Calculated properties

1. Ta₆RhPt₅ (Immm): PBEsol Debye temperature ΘD from the average sound velocity 344.1 K